DFT results

G0W0@r2SCAN run on HfRu₂Si [No. 225], start: r²SCAN finished: minimum over k of Ec(k) − Ev(k) in r2SCAN-based G0W0 = 0.62 eV, difference between the direct and fundamental band gaps (G0W0 from r2SCAN) = 0.07 eV
G0W0@r2SCAN run on Sc₂MgO₄ [No. 227], start: r²SCAN finished: minimum over k of Ec(k) − Ev(k) in r2SCAN-based G0W0 = 6.81 eV, difference between the direct and fundamental band gaps (G0W0 from r2SCAN) = 0.00 eV